DFT results

1. PbSnTeSe [Cm]: HSE06 hybrid DFT calculated band gap 0.92 eV
2. tetragonal Co2Mn2TiZr [P-4m2, #115], (2+2) SL: PBEsol+SOC density of states within about 0.4 eV of the Fermi level 1.298 states/eV per atom, largest spin moment on one atom 0.932 μB, largest orbital moment on one atom, in size 0.033 μB